Simulation summary

Within HSE06-D3(BJ)//r²SCAN+rVV10 with a CCSD(T) cluster correction, the etch step (*O)3SiBr + HF(g) + H2O(g) → (*O)3SiF + HBr(g) + H2O(g) (HF replacing Br, with H2O as the proton's relay) on α-cristobalite SiO2(101) at a single-silanol coverage of 4.9 groups/nm² (1.63 nm² cell) (remark: r2SCAN+rVV10 missed its lab check on barriers; a higher saddle may lie on the way; a lower path may exist; the saddle covers only part of the step) is found to have a reverse barrier (from the adsorbed products) of 1.47 eV. Within HISS, C_O-H complex near the a-HfO2/a-InGaZnO4 interface (3.1 Å into the amorphous InGaZnO4 from interface 1) (remark: one site in one model; one charge is only metastable; the glass itself may hold the carrier; the passivant doesn't stay bonded at the defect; includes a wider rearrangement of the stack; an unsure charge correction; its depth differs with its charge; the same calculation in HSE06 missed its lab check) is found to have a transition level above valence band of amorphous InGaZnO4 (+7/+3) of 3.76 eV and a transition level above valence band of amorphous InGaZnO4 (+5/+4) of 3.93 eV. Within HSE06, an antimony interstitial defect in BN in F-43m, cubic (in the lowest form on its migration path) (remark: a rival form or path lies close; not checked against measurements) is found to have a relaxation volume (charge -1, Fermi level at the valence band top) of 28.9 Å³ and a relaxation volume (charge -1, Fermi level at the conduction band bottom) of 28.4 Å³. Within LAK on r²SCAN geometries, a hydroxyl's O at interstitial H (charge +1) in a-InGaZnO (In:Ga:Zn = 1:1:4) (remark: such values missed their lab check; a learned potential made the glass; most sites include a lasting rearrangement of the glass) is found to have a size of the quadrupole coupling C_Q of ¹⁷O (mean over 23 sites) of 5.36 MHz, a size of the quadrupole coupling C_Q of ¹⁷O (lowest of 23 sites) of 3.75 MHz, a size of the quadrupole coupling C_Q of ¹⁷O (highest of 23 sites) of 7.55 MHz, a scatter (1σ) of the size of the quadrupole coupling C_Q of ¹⁷O (over 23 sites) of 0.94 MHz, a size of the quadrupole coupling C_Q of ¹⁷O (mean over the 4 sites where it's bonded to 1 Ga and 2 Zn) of 5.20 MHz and a size of the quadrupole coupling C_Q of ¹⁷O (mean over the 6 sites where it's bonded to 1 In and 2 Zn) of 4.91 MHz. Within r²SCAN ΔSCF, an In atom (with a share of the trapped electrons; neighbours O at 2.16, 2.18, 2.19, 2.25 and 2.53 Å; nearest metal In at 2.85 Å; 3.92 Å from the defect) at interstitial H (charge -1; as a hydroxyl; nearest metals In at 2.6 Å, In at 2.7 Å, In at 2.8 Å, In at 3.5 Å and In at 3.6 Å) in In2O3 in the amorphous state (remark: not checked against measurements; a learned potential made the glass; the structure isn't a minimum in HSE06; it may ionize in a larger cell; metals trap two of the electrons, and in HSE06 such forms are almost never as stable as charge +1; includes a lasting rearrangement of the glass; without the cell's charged background, about 0.2 eV higher per unit of positive charge) is found to have a core-level In 3d binding-energy shift (relative to its element's mean in the defect-free film) of -0.07 eV. the homogeneous gas reaction in which SiHF3 and BH3 swap ligands to yield SiH2F2 and BH2F was studied in ωB97X-D3(BJ), where its activation entropy at 298 K and 1 bar (from separated reactants, singlet path) equals -142.0 J/(mol K) and its zero-point contribution to the activation enthalpy (from separated reactants, singlet path) equals 15.3 kJ/mol. The fluorine-calcium pair (F_i–Ca_Hf) in monoclinic HfO2 in P21/c, monoclinic (net spin 1 μB at charge -2 and 0 μB at charge -3, in a metastable form at charge -2) was studied in DD-r²SCAN (remark: one charge is never the lowest (negative U); such values missed their lab check), where its relaxation energy (charge -2, from the geometry of charge -3) equals 1.53 eV, its Huang Rhys factor (charge -2, from the geometry of charge -3) equals 44, its effective phonon energy (charge -2, along the -2/-3 configuration coordinate) equals 30 meV, its relaxation energy (charge -3, from the geometry of charge -2) equals 1.78 eV, its Huang Rhys factor (charge -3, from the geometry of charge -2) equals 50 and its effective phonon energy (charge -3, along the -2/-3 configuration coordinate) equals 32 meV. Within PBEsol on r²SCAN geometries, Hf migration by the vacancy mechanism in Zr in P63/mmc (on Zr's site, paired with a vacancy of Zr) (remark: not checked against measurements) is found to have a migration barrier (within the (001) plane) of 0.73 eV, a upper bound on the migration barrier (in all three dimensions) of 0.85 eV, a top of the highest hop in which the guest moves (above the lowest guest-vacancy pair) of 0.73 eV and a solute-vacancy binding energy (positive if they attract) of 0.01 eV. A surface O atom (bonded to Al, and to W of the adsorbate; 0.7 Å above the adsorbate-free surface's top heavy atom) beside the adsorbed product of the step O-H* + WCl5 → O-WCl4* + HCl on hydroxylated α-Al2O3(0001) termination with 15.3 μ-OH/nm² (coverage 0.73 per nm²) was studied in r²SCAN+rVV10 (remark: the product may have lower forms), where its bond length O-Al equals 2.11 Å and its bond length O-W (to the adsorbate) equals 1.72 Å. Mg and Sn co-doped wurtzite AlN (8.33% and 8.33% of cation sites, respectively) (stress-free, one quasi-random Al40Mg4Sn4N48 cell, lowest unconstrained path found for polarization reversal in 48 formula units) was studied in r²SCAN+rVV10, where its volume per cation site (at the transition state) equals 22.16 Å³, its c/a ratio (at the transition state) equals 1.606 and its calculated band gap (at the transition state) equals 2.58 eV. Within r²SCAN-D4//ωB97X-D3(BJ), the gas-phase dissociative ionization e⁻ + SH(NMe2) → SH + NMe2⁺ (rearranged) + 2 e⁻ (remark: not checked against measurements) is found to have a thermochemical threshold energy at 0 K of 8.26 eV. Within r²SCAN on r²SCAN+rVV10 geometries, a Si atom (bonded to 2 C and 2 Cl) of intact adsorbed SiMe2Cl2 on clean NiSi(010) slab (Miller indices referred to the Pnma cell with b shortest) (coverage 0.89 per nm²) (remark: the thin slab distorts; the surface is metastable, as it has a lower form; at best metastable, as a reacted form is lower) is found to have a Bader charge of Si (ground state) of 2.81 e, a Bader charge of Si (with the core hole, counting its charge) of 1.85 e and an adsorbate's gain of Bader electrons with the core hole (which overstates the charge transfer) of 0.55. thermally activated (plasma-free) ALD of NiAl on NiAl(100) with Al termination, exposures in the order NiCl2, AlCl3, H2 (doses: 10 Pa for 2 s then 100 Pa for 10 s then 100 Pa for 10 s, with 5 s purges) was studied in a mean-field microkinetic model on optB88-vdW//rev-vdW-DF2 (worse than guessing on published processes) (remark: this model missed its lab check; growth may be false or begin too cold, as the functionals may put it too far downhill; growth from the precursor alone may be false; unlimited, CVD-like growth from an endless supply of gas, off the film's composition, with solid NiCl2 favoured), where its net Al growth per cycle (300 °C) equals 0.16 atoms/nm² and its net Ni growth per cycle (300 °C) equals 0.67 atoms/nm². Within r²SCAN on HSE06 geometries, Y on Al's site next to Zr on Al's site in wurtzite AlN in P63mc (charge 0, spin 1/2, about Cs symmetry, nucleus: Al with 4 N at 1.86 to 1.90 Å, 3.21 Å from the atom with the most spin, mean of 2 alike) (remark: the sign means little, as η is near 1) is found to have a quadrupole coupling eQVzz/h of ²⁷Al of 2.09 MHz. the gas-phase reaction SiH2Cl2 + HBr → SiHBrCl2 + H2 was studied in transition-state theory with Eckart tunneling on ωB97M-V//ωB97X-D3(BJ) (remark: this method missed its lab check on rates), where its log10 of the reaction probability per collision (100 °C, high-pressure limit) equals -24.9, its log10 of the reaction probability per collision (200 °C, high-pressure limit) equals -20.4, its log10 of the reaction probability per collision (300 °C, high-pressure limit) equals -17.4 and its log10 of the reaction probability per collision (400 °C, high-pressure limit) equals -15.3. An unsupported (110) film with a thickness of 1.91 nm, made of ZrSi2 in Cmcm, orthorhombic (32 atomic layers, both faces Si-terminated and cut 0.37 Å above the next Si layer, 300 K, current along [1-10]) was studied in RPBE on rescaled r²SCAN geometries (remark: not checked against measurements), where its ballistic conductance per width equals 3.88 G₀/nm, its ballistic conductance per cross-sectional area equals 0.156 ×10¹⁵ S/m², its ratio to the bulk's ballistic conductance per area equals 0.674 and its ratio to the bulk's conductivity (at the same constant relaxation time) equals 0.381. Within r²SCAN-D4//ωB97X-D3(BJ), the gas-phase protolysis MoO2(acac)2 + HCOOH → MoO2(HCOO)(acac) + Hacac (Hacac: acetylacetone (enol), acac: acetylacetonate) (remark: the same calculation in ωB97M-V missed its lab check on transition metals' reaction enthalpies) is found to have a reaction enthalpy at 298 K of 19.8 kJ/mol. Within HSE06-D3(BJ)//r²SCAN+rVV10 with a CCSD(T) cluster correction, the reaction N-H* + VCl4 → N-VCl3* + HCl (first ligand exchange) on beta-Si3N4 (0001) surface, 6.0 NH2/nm² + 6.0 NH/nm² (1.50 nm² cell) (remark: r2SCAN+rVV10 missed its lab check on barriers; a lower path may exist; other bonds change too) is found to have a reverse barrier (from the adsorbed products) of 1.23 eV. Within RPBE on rescaled rev-vdW-DF2 geometries, substitutional Rh replacing one N atom at a depth of 4.3 Å beneath the TiN(100) surface (remark: the same calculation in rev-vdW-DF2 missed its lab check on pure metals) is found to have a substitution energy (Rh taken from solid Rh, N returned to gaseous NH3 minus 3/2 H2) of 5.41 eV. interstitial C near the interface of nitrided SiO2 on 4H-SiC(11-20) (0.9 Å into the 4H-SiC from interface 2, bonded to 1 O at charge +2, bonded to 1 N + 3 Si at charge -2) was studied in HSE06 (remark: one site in one model; includes a wider rearrangement of the stack; this method missed its lab check), where its effective correlation energy U (charge -1) equals 0.22 eV. Within HSE06 on r²SCAN geometries, Na_i at the C core of the Lomer edge dislocation in SiC in F-43m, cubic (Burgers vector 1/2⟨110⟩, line along ⟨110⟩, glide plane (001), core structure: 5/7 ring, one defect per 12.3 Å of line) (remark: not checked against measurements; the crystal between the cell's cores is strongly sheared) is found to have a most stable charge state (at the core, Fermi level at mid-gap) of 1 e and a most stable charge state (in the bulk, Fermi level at mid-gap) of 1 e. Within a collision-limit estimate on ωB97M(2)//PBE0-D3(BJ), the gas-phase reaction [Cu(iPr-amd)]2 → 2 Cu(iPr-amd) (iPr-amd: N,N'-diisopropylacetamidinato) (remark: not checked against measurements; the functionals disagree widely) is found to have a log10 of an upper bound on the high-pressure rate constant in s⁻¹ (200 °C) of -27.1, a log10 of an upper bound on the high-pressure rate constant in s⁻¹ (300 °C) of -18.6 and a log10 of an upper bound on the high-pressure rate constant in s⁻¹ (400 °C) of -12.7. The reaction Ge-Ge + HCl → Ge-Cl + H-Ge of one molecule with one Ge-Ge bond in GeSe in the amorphous state (at one 2.5 Å bond picked as typical, with the attacked Ge bonded to 3 Se and 1 Ge, and the leaving Ge to 4 Ge at angles of 82°, 107° and 112° to the bond) was studied in PBE0-D3(BJ) on r²SCAN+rVV10 geometries (remark: the same calculation in r2SCAN+rVV10 missed its lab check on reaction energies; a learned potential made the glass), where its reaction energy (from the free gas and the empty glass, negative if favourable) equals -0.02 eV. a free-standing (001) film of 6 cation layers cut from monoclinic (P21/c) HfO2 (2×1 cell, bare, doped with 1 Be for Hf and 1 O vacancy per 53 Å² cell, dopants in the second cation layer) was studied in one-shot HSE06 on r²SCAN+rVV10 orbitals and geometries (remark: not checked against measurements), where its solution energy (taking up wurtzite BeO and giving off monoclinic HfO2) equals 1.709 eV per Be. Within HSE06, Fe on Ga's site next to Zn on Ga's site in β-Ga2O3 in C2/m (charge +1, spin 3/2, on the Ga site with 4 O at a mean 1.84 Å and the Ga site with 6 O at a mean 2.00 Å, about C1 symmetry, nucleus: O with 1 Fe at 1.72 Å, 1 Zn at 2.07 Å and 1 Ga at 2.10 Å, 1.72 Å from the atom with the most spin) (remark: the ground state is unsure) is found to have an isotropic ¹⁷O hyperfine coupling a of -12.3 MHz, an axial ¹⁷O hyperfine coupling b (A∥ = a + 2b) of 13.6 MHz, a quadrupole coupling eQVzz/h of ¹⁷O of -6.26 MHz, a field-gradient asymmetry η of 0.22, a net spin on the atom (in its Voronoi cell) of 0.229 electrons and a net s spin on the atom (in its PAW sphere) of 0.005 electrons. a layer of adsorbed CH3O on the Al/Cu-terminated (001) facet of η2-CuAl (lattice axes ordered b < c < a) (1.23 nm² cell) was studied in rev-vdW-DF2 (remark: the surface itself rearranges), where its work function (4.1 per nm²) equals 3.33 eV, its mean Bader charge per adsorbate (4.1 per nm²) equals -0.92 e, its work function (5.7 per nm²) equals 3.25 eV and its mean Bader charge per adsorbate (5.7 per nm²) equals -0.89 e. the decomposition of surface-bound CH3OH to surface-bound CH2OH and H on Mo(110) with 7.1 coadsorbed CO per nm² (1.12 nm² cell) was studied in harmonic transition-state theory on RPBE//rev-vdW-DF2, where its log10 of the forward rate constant in s⁻¹ (200 °C) equals 2.8, its log10 of the forward rate constant in s⁻¹ (300 °C) equals 4.4, its log10 of the forward rate constant in s⁻¹ (400 °C) equals 5.6 and its log10 of the backward rate constant in s⁻¹ (300 °C, per site at unit coverages) equals 6.8. Within r²SCAN with semicore states, a Ga atom (bonded to 4 O at 1.80 to 1.89 Å) in a-InGaZnO (In:Ga:Zn = 1:3:2) (defect-free, quenched sample 6) (remark: such values missed their lab check; a learned potential made the glass) is found to have a quadrupole coupling C_Q of ⁷¹Ga of -18.6 MHz. Within r²SCAN+rVV10 on r²SCAN geometries, decohesion at a (111) layer of ruthenium atoms substituting for rhodium in Rh in Fm-3m, cubic (4.0 Ru per nm² or 1 per 4 primitive cells of the plane, neutral cell, cut between atomic planes 2.19 Å apart) (remark: the same calculation in r2SCAN missed its lab check; may be of another magnetic state; r2SCAN probably overstates the clean faces' magnetism) is found to have a change in the relaxed work of separation per Ru atom (its segregation energy from the crystal to the new surface, negative if it embrittles) of 0.25 eV and a relative change in the relaxed work of separation (from the pure crystal's) of 3.0 %. A Hf atom (bonded to 7 O at 2.15 to 2.28 Å and 1 N at 2.19 Å; bonded to the added N; 3.1 Å into the monoclinic HfO2(010) from the electrode's outer plane) at N on O's site (2.1 Å into the monoclinic HfO2(010) from the electrode's outer plane) in a stack of TiN(001)/m-HfO2(010)/TiN(001) stack with 3.7 extra O atoms per nm² was studied in r²SCAN (remark: one small model of the interface), where its Bader charge of Hf (ground state) equals 2.70 e and its gain of electrons on the atom with a core hole (in the bands within about 1 eV of the Fermi level) equals 0.31. The reaction 1/2 O2(g) → O(surface) on O-covered Ir(100) at a coverage of 27.2 O atoms/nm², starting from the clean surface (1.18 nm² cell) was studied in rev-vdW-DF2//r²SCAN+rVV10 (remark: r2SCAN+rVV10 missed its lab check; a rebuilt layer, which a real surface needn't reach), where its mean reaction energy (from zero up to this coverage) equals -1.33 eV and its mean reaction energy (from 20.4 per nm² up to this coverage) equals -1.31 eV. Within G0W0@ωB97X-D3(BJ)//ωB97X-D3(BJ), gaseous MoO2Cl(NEt2) (name: chloro(diethylamido)dioxomolybdenum) (remark: not checked against measurements) is found to have a binding energy of occupied level 7 (counted from the highest, with levels of like energy grouped) of 13.2 eV, a binding energy of occupied level 8 (counted from the highest, with levels of like energy grouped) of 13.5 eV, a binding energy of occupied level 9 (counted from the highest, with levels of like energy grouped) of 13.8 eV, a binding energy of occupied level 10 (counted from the highest, with levels of like energy grouped) of 13.9 eV, a binding energy of occupied level 11 (counted from the highest, with levels of like energy grouped) of 14.0 eV and a binding energy of occupied level 12 (counted from the highest, with levels of like energy grouped) of 14.1 eV.